monoclinic V<sub>5</sub>Zn [C2/m, monoclinic] by DFT (r2SCAN) -> cell volume per atom 13.3 Å³/atom